First-principles data

Task: estimate the r2SCAN result for a neutral Nb vacancy in Nb2AlC MAX phase (P63/mmc) (32-atom cell).
Answer: mean outward displacement of first-shell atoms from the defect site 0.005 Å and maximum host-atom displacement 0.079 Å

Q: What does PBE give for a neutral hafnium-on-aluminum antisite defect (HfAl) in AlHf4N3 (P6_3/mmc) (48-atom cell)?
A: The mean outward displacement of first-shell atoms from the defect site is 0.038 Å and the maximum host-atom displacement is 0.084 Å.